{"compound": "cubic Pt6CuGa(331) surface", "space_group": "#225", "method": "r2SCAN", "surface energy σ [J m-2]": 1.77}
{"compound": "rhombohedral HgBe3I6(40-41) surface", "space_group": "#148", "method": "r²SCAN+rVV10", "remark": "perhaps lowered by a distortion", "surface energy σ [J m-2]": 0.20}
{"compound": "Ga5As3S3", "space_group": "Pmm2", "system": "(010) surface", "method": "r²SCAN+rVV10", "surface energy σ [J m-2]": 0.70}
{"compound": "cubic YIrCuIn(210) surface", "space_group": "#216", "method": "r2SCAN", "surface energy σ [J m-2]": 1.20}
{"compound": "Ti2RuIr2Ge2", "space_group": "R3m", "system": "(0001) surface", "method": "r2SCAN", "surface energy σ [J m-2]": 1.64}
{"compound": "tetragonal In8Ga3AlAs12(105) surface", "space_group": "#82", "method": "r2SCAN", "surface energy σ [J m-2]": 0.71}
{"compound": "monoclinic CsNaBa2Hg2Se2S2F2(010) surface", "space_group": "#12", "method": "r²SCAN+rVV10", "surface energy σ [J m-2]": 0.38}
{"compound": "monoclinic Cs4ZnSe4(101) surface", "space_group": "#11", "method": "r²SCAN+rVV10", "surface energy σ [J m-2]": 0.22}
{"compound": "Al4SnSb2Te", "space_group": "P-42m", "system": "(001) surface", "method": "r2SCAN", "surface energy σ [J m-2]": 0.75}
{"compound": "tetragonal KMnSe2(114) surface", "space_group": "#119", "method": "r2SCAN", "surface energy σ [J m-2]": 0.31}
{"compound": "MoAlSi", "space_group": "I4mm", "system": "(001) surface", "method": "r2SCAN", "surface energy σ [J m-2]": 1.52}
{"compound": "tetragonal SmTc2Si2(105) surface", "space_group": "#139", "method": "r2SCAN", "surface energy σ [J m-2]": 1.80}
{"compound": "orthorhombic Mg9MnO10(110) surface", "space_group": "#65", "method": "r²SCAN+U", "surface energy σ [J m-2]": 1.27}
{"compound": "rhombohedral KLaTh2Te4(01-18) surface", "space_group": "#166", "method": "r2SCAN", "surface energy σ [J m-2]": 0.44}
{"compound": "KXe34Cl", "space_group": "P-6m2", "system": "(20-21) surface", "method": "r²SCAN+rVV10", "remark": "perhaps lowered by a distortion", "surface energy σ [J m-2]": 0.08}
{"compound": "Tl8TiO6", "space_group": "R-3", "system": "(2-1-13) surface", "method": "r²SCAN+rVV10", "surface energy σ [J m-2]": 0.32}
{"compound": "NbGe2", "space_group": "P6222", "system": "(0001) surface", "method": "r²SCAN+rVV10", "surface energy σ [J m-2]": 2.14}
{"compound": "orthorhombic Cs5RbPtTe2(011) surface", "space_group": "#38", "method": "r²SCAN+rVV10", "surface energy σ [J m-2]": 0.34}
{"compound": "orthorhombic MnFe6Al(100) surface", "space_group": "#65", "method": "r2SCAN", "surface energy σ [J m-2]": 2.36}
{"compound": "tetragonal BiCdO2I(001) surface", "space_group": "#99", "method": "r²SCAN+D4", "remark": "may be polar", "surface energy σ [J m-2]": 0.78}
{"compound": "SrY4O6", "space_group": "Cmcm", "system": "(001) surface", "method": "r2SCAN", "surface energy σ [J m-2]": 0.92}
{"compound": "ZrMo2O8", "space_group": "C2/c", "system": "(22-1) surface", "method": "r2SCAN", "remark": "perhaps lowered by a distortion", "surface energy σ [J m-2]": 0.64}
{"compound": "monoclinic Ta2FeOsAl2(010) surface", "space_group": "#12", "method": "r2SCAN", "surface energy σ [J m-2]": 2.65}
{"compound": "monoclinic Ta4Rh9Pt7(101) surface", "space_group": "#6", "method": "r2SCAN", "surface energy σ [J m-2]": 2.36}
{"compound": "tetragonal La4BiAs3(001) surface", "space_group": "#139", "method": "r²SCAN+rVV10", "surface energy σ [J m-2]": 0.73}
{"compound": "epsilon-indium(II) selenide(0001) surface", "method": "r²SCAN+rVV10", "surface energy σ [J m-2]": 0.13}
{"compound": "cubic ordered GaSb0.75As0.25(111) surface", "space_group": "#215", "method": "r²SCAN+rVV10", "remark": "may be polar", "surface energy σ [J m-2]": 0.90}
{"compound": "monoclinic LaGeSe3(100) surface", "space_group": "#14", "method": "r²SCAN+rVV10", "surface energy σ [J m-2]": 0.27}
{"compound": "monoclinic KB3SeO7(120) surface", "space_group": "#14", "method": "r2SCAN", "remark": "may be polar", "surface energy σ [J m-2]": 0.44}
{"compound": "monoclinic Sr2Ni2GeP(10-1) surface", "space_group": "#4", "system": "no spin", "method": "r2SCAN", "surface energy σ [J m-2]": 0.98}
{"compound": "Sc4HfN5", "space_group": "I4/mmm", "system": "(110) surface", "method": "r2SCAN", "surface energy σ [J m-2]": 1.47}
{"compound": "orthorhombic silver(I) selenate (Ag2SeO4)", "space_group": "#70", "system": "(001) face", "method": "r2SCAN", "surface energy σ [J m-2]": 0.36}